Calculated properties

| formula | space group | system | theory | remark | result |
|---|---|---|---|---|---|
| La3SnO6 | R-3 | electrons | HSE06+SOC | - | Seebeck coefficient at 600 K (doping 1e+18 per cm³) -726 μV/K; Seebeck coefficient at 600 K (doping 1e+19 per cm³) -527 μV/K; Seebeck coefficient at 600 K (doping 1e+20 per cm³) -328 μV/K; Seebeck coefficient at 600 K (doping 1e+21 per cm³) -116 μV/K |
| Ga2Na2GeS6 | Fdd2 | p-type carriers | r²SCAN+SOC | - | Seebeck coefficient at 600 K (doping 1e+18 per cm³) 736 μV/K; Seebeck coefficient at 600 K (doping 1e+19 per cm³) 538 μV/K; Seebeck coefficient at 600 K (doping 1e+20 per cm³) 344 μV/K; Seebeck coefficient at 600 K (doping 1e+21 per cm³) 170 μV/K |
| defect chalcopyrite Ga2ZnS4 | - | p-type carriers | r²SCAN+SOC | - | Seebeck coefficient at 600 K (doping 1e+18 per cm³) 742 μV/K; Seebeck coefficient at 600 K (doping 1e+19 per cm³) 544 μV/K; Seebeck coefficient at 600 K (doping 1e+20 per cm³) 348 μV/K; Seebeck coefficient at 600 K (doping 1e+21 per cm³) 166 μV/K |
| MgBa2Si2O7 | C2/c | p-type carriers | HSE06+SOC | - | Seebeck coefficient at 600 K (doping 1e+18 per cm³) 779 μV/K; Seebeck coefficient at 600 K (doping 1e+19 per cm³) 580 μV/K; Seebeck coefficient at 600 K (doping 1e+20 per cm³) 382 μV/K; Seebeck coefficient at 600 K (doping 1e+21 per cm³) 190 μV/K |
| Cs2SiS3 | C2/m | holes | HSE06+SOC | The holes are so heavy that they may hop rather than move in bands, which the calculation assumes | Seebeck coefficient at 600 K (doping 1e+18 per cm³) 769 μV/K; Seebeck coefficient at 600 K (doping 1e+19 per cm³) 570 μV/K; Seebeck coefficient at 600 K (doping 1e+20 per cm³) 372 μV/K; Seebeck coefficient at 600 K (doping 1e+21 per cm³) 175 μV/K |
| AlYSr2S5 | Cmc21 | CB electrons | HSE06+SOC | - | Seebeck coefficient at 600 K (doping 1e+18 per cm³) -519 μV/K; Seebeck coefficient at 600 K (doping 1e+19 per cm³) -323 μV/K; Seebeck coefficient at 600 K (doping 1e+20 per cm³) -146 μV/K |
| InF3 | R-3c | p-type carriers | HSE06+SOC | - | Seebeck coefficient at 600 K (doping 1e+18 per cm³) 817 μV/K; Seebeck coefficient at 600 K (doping 1e+19 per cm³) 619 μV/K; Seebeck coefficient at 600 K (doping 1e+20 per cm³) 421 μV/K; Seebeck coefficient at 600 K (doping 1e+21 per cm³) 224 μV/K |
| Mg2BaSb2 | P-3m1 | p-type carriers | r²SCAN+SOC | The undoped crystal's own electrons and holes change the coefficient by 10 μV/K or more up to 10¹⁸ per cm³ at 900 K, and the second set's often at heavier doping and lower temperature too. Those values hang on the gap, and on giving electrons and holes the same relaxation time. r2SCAN usually makes a gap too narrow. HSE06 gives these bands a gap of 1.14 eV | Seebeck coefficient at 600 K (doping 1e+18 per cm³) 537 μV/K; Seebeck coefficient at 600 K (doping 1e+19 per cm³) 342 μV/K; Seebeck coefficient at 600 K (doping 1e+20 per cm³) 165 μV/K; Seebeck coefficient at 600 K (doping 1e+21 per cm³) 62 μV/K |
| Rb2ZnI4 | P21/m | holes | HSE06+SOC | - | Seebeck coefficient at 600 K (doping 1e+18 per cm³) 635 μV/K; Seebeck coefficient at 600 K (doping 1e+19 per cm³) 438 μV/K; Seebeck coefficient at 600 K (doping 1e+20 per cm³) 248 μV/K; Seebeck coefficient at 600 K (doping 1e+21 per cm³) 95 μV/K |
| Ca2ZrSi4O12 | P21/m | holes | r²SCAN+SOC | - | Seebeck coefficient at 600 K (doping 1e+18 per cm³) 764 μV/K; Seebeck coefficient at 600 K (doping 1e+19 per cm³) 565 μV/K; Seebeck coefficient at 600 K (doping 1e+20 per cm³) 367 μV/K; Seebeck coefficient at 600 K (doping 1e+21 per cm³) 173 μV/K |
| HgCd4S5 | R3m | holes | HSE06+SOC | - | Seebeck coefficient at 600 K (doping 1e+18 per cm³) 619 μV/K; Seebeck coefficient at 600 K (doping 1e+19 per cm³) 421 μV/K; Seebeck coefficient at 600 K (doping 1e+20 per cm³) 224 μV/K; Seebeck coefficient at 600 K (doping 1e+21 per cm³) 74 μV/K |
| V2Mg2O7 | C2/c | p-type carriers | HSE06+SOC | The holes are so heavy that they may hop rather than move in bands, which the calculation assumes | Seebeck coefficient at 600 K (doping 1e+18 per cm³) 819 μV/K; Seebeck coefficient at 600 K (doping 1e+19 per cm³) 620 μV/K; Seebeck coefficient at 600 K (doping 1e+20 per cm³) 422 μV/K; Seebeck coefficient at 600 K (doping 1e+21 per cm³) 226 μV/K |